Within PBEsol, YScN$_2$ in P4/mmm is found to have a ΔE$_f$ of -1.90 eV atom⁻¹.
Within PBE, In$_3$GaO$_6$ in R3 (under biaxial strain of +2.4% in the (0001) plane, other dimensions fixed) is found to have a mean in-plane stress (negative in compression) of 8.840 GPa.